DFT results

When Os_Al in wurtzite AlN (spin-polarized, total moment 1 μB at charge state 0 and 2 μB at charge state -1) is calculated with r2SCAN (remark: such barriers missed their lab check, and real ones can be far lower), the classical electron capture barrier at charge 0 from the configuration coordinate diagram is 0.33 eV and the nonradiative electron capture barrier in the Marcus approximation, charge state 0 before capture is 0.30 eV.

When the O_i–Hf_Si complex in β-Si3N4 [No. 176] (total magnetic moment 1 μB for q = -1 and 0 μB for q = -2, metastable configuration at q = -1) is calculated with HSE06 (remark: one charge is never the lowest (negative U); such barriers missed their lab check, and real ones can be far lower), the classical electron capture barrier at charge -1 from the configuration coordinate diagram is 2.17 eV, the nonradiative electron capture barrier in the Marcus approximation, charge state -1 before capture is 2.43 eV and the Marcus barrier height for hole trapping at the defect with charge -2 is 0.25 eV.

When the F_i–Hf_Si complex in low quartz (SiO2) (total magnetic moment 0 μB for q = +1 and 1 μB for q = 0, metastable configuration at q = 0) is calculated with r2SCAN (remark: it has rearranged away from the named sites; the same atoms are lower as another defect; one vibration describes it poorly; one charge would lose its carrier to a band; from an extrapolated curve; such barriers missed their lab check, and real ones can be far lower), the classical electron capture barrier at charge +1 from the configuration coordinate diagram is 0.04 eV and the classical hole-capture energy barrier from the crossing of the configuration-coordinate curves, initial charge 0 is 1.53 eV.

When the H_i–Va_Hf complex in monoclinic HfO2 [No. 14] (spin-polarized, total moment 1 μB at charge state -2 and 0 μB at charge state -3) is calculated with DD-r2SCAN (remark: one charge is never the lowest (negative U); the carrier changes its orbital on the way; such barriers missed their lab check, and real ones can be far lower), the classical electron capture barrier at charge -2 from the configuration coordinate diagram is 1.59 eV and the nonradiative electron capture barrier in the Marcus approximation, charge state -2 before capture is 1.42 eV.

When Co_Hf in Hf1 O4 Si1 [No. 141] (spin-polarized, total moment 4 μB at charge state -1 and 3 μB at charge state -2) is calculated with DD-r2SCAN (remark: a real capture probably passes through an excited state; from an extrapolated curve; such barriers missed their lab check, and real ones can be far lower), the classical hole-capture energy barrier from the crossing of the configuration-coordinate curves, initial charge -2 is 1.04 eV.

When N_i in zinc-blende SiC (spin-polarized, total moment 1 μB at charge state 0 and 0 μB at charge state -1) is calculated with HSE06 (remark: a lower electronic state was found; the carrier changes its orbital on the way; such barriers missed their lab check, and real ones can be far lower), the classical electron capture barrier at charge 0 from the configuration coordinate diagram is 0.39 eV, the nonradiative electron capture barrier in the Marcus approximation, charge state 0 before capture is 0.20 eV and the Marcus barrier height for hole trapping at the defect with charge -1 is 0.44 eV.

We ran HSE06 on Sr_Hf in Hf1 O4 Zr1 [No. 7] (spin-polarized, total moment 2 μB at charge state +2 and 1 μB at charge state +1) (remark: the same atoms are lower as another defect; the carrier changes its orbital on the way; the host also self-traps holes; from an extrapolated curve; such barriers missed their lab check, and real ones can be far lower) and found that its classical hole-capture energy barrier from the crossing of the configuration-coordinate curves, initial charge +1 is 0.09 eV and its Marcus barrier height for hole trapping at the defect with charge +1 is 0.11 eV.

When Os_Ga in beta-Ga2O3 [No. 12] (Ga site type: 6 × O at mean 2.00 Å, spin polarization 2 μB at q = +1 and 1 μB at q = 0) is calculated with HISS (remark: such barriers missed their lab check, and real ones can be far lower), the classical electron capture barrier at charge +1 from the configuration coordinate diagram is 0.09 eV and the nonradiative electron capture barrier in the Marcus approximation, charge state +1 before capture is 0.09 eV.